Calculated properties

According to r²SCAN, yttrium aluminum garnet (Y3Al5O12) has a depth of the self-trapped electron's level of 1.03 eV and an electron self-trapping energy of 0.25 eV.
According to r²SCAN, SrAu2(SO4)4 (space group Fddd) has a depth of the self-trapped electron's level of 1.86 eV, an electron self-trapping energy of 0.97 eV and a depth of the level of an electron self-trapped on Au of 1.86 eV.
According to r²SCAN, LuTaO4 (space group P2/c) has a depth of the self-trapped electron's level of 1.41 eV and an electron self-trapping energy of 0.56 eV.
At the r²SCAN+rVV10 level, Y2O2(O2) (space group C2/m) shows a depth of the self-trapped electron's level of 4.41 eV, an electron self-trapping energy of 2.81 eV and a self-trapping energy of an electron on a metal or metalloid of 0.00 eV.
At the r²SCAN+rVV10 level, Sn3WO6 (space group C2/c) shows a depth of the self-trapped electron's level of 0.97 eV, an electron self-trapping energy of 0.27 eV and a self-trapping energy of an electron on a metal or metalloid of 0.27 eV.
At the r²SCAN level, Sr5Ta4O15 (space group P-3c1) shows a depth of the self-trapped electron's level of 0.67 eV, an electron self-trapping energy of 0.26 eV and a self-trapping energy of an electron on a metal or metalloid of 0.26 eV.
At the r²SCAN level, Pb4TiO6 (space group Cc) shows a depth of the self-trapped electron's level of 1.04 eV, an electron self-trapping energy of 0.24 eV and a self-trapping energy of an electron on a metal or metalloid of 0.24 eV.
At the r²SCAN+rVV10 level, Sn2WO5 (space group P21/c) shows a depth of the self-trapped electron's level of 1.02 eV and an electron self-trapping energy of 0.32 eV.
According to r²SCAN, Bi14WO24 (space group P1) has a depth of the self-trapped electron's level of 1.37 eV and an electron self-trapping energy of 0.14 eV.
At the r²SCAN level, Cs2Mo3O10 (space group C2/c) shows a depth of the self-trapped electron's level of 1.80 eV, an electron self-trapping energy of 0.81 eV and a self-trapping energy of an electron on a metal or metalloid of 0.81 eV.
At the r²SCAN+rVV10 level, UO2(C3H12N2)(SO4)2·H2O (space group P2/c) shows a depth of the self-trapped electron's level of 1.67 eV and an electron self-trapping energy of 0.84 eV.
At the r²SCAN level, scheelite-type BaMoO4 shows a depth of the self-trapped electron's level of 1.95 eV and an electron self-trapping energy of 0.88 eV.
At the r²SCAN level, Sr2AgAuO4 (space group C2/m) shows a depth of the self-trapped electron's level of 1.07 eV, an electron self-trapping energy of 0.34 eV and a depth of the level of an electron self-trapped on Au of 1.07 eV.
According to r²SCAN, pyrochlore Y2Ti2O7 (space group Fd-3m) has a depth of the self-trapped electron's level of 1.44 eV, an electron self-trapping energy of 0.54 eV and a depth of the level of an electron self-trapped on Ti of 1.44 eV.
At the r²SCAN level, LuAlO3 (space group Pnma) shows a depth of the self-trapped electron's level of 1.82 eV, an electron self-trapping energy of 0.49 eV and a depth of the level of an electron self-trapped on Lu of 1.82 eV.
At the r²SCAN level, Ba3Sc4O9 (space group R-3) shows a depth of the self-trapped electron's level of 1.22 eV, an electron self-trapping energy of 0.34 eV and a depth of the level of an electron self-trapped on Sc of 1.22 eV.